First-principles data

At the LAK on r2SCAN geometries level, cubic BN (F-43m) with Si on 1.56% of the N sites (1.3×10²¹ cm⁻³) (periodic array of neutral dopants, at the undoped r2SCAN lattice, site symmetry 3m, no spin-orbit coupling) (remark: not checked against measurements; another form is close in energy, and other methods may prefer it) shows a Si character at the bottom of the conduction band of 2.1 % and a conduction band edge spin splitting (minority minus majority) of 0.026 eV.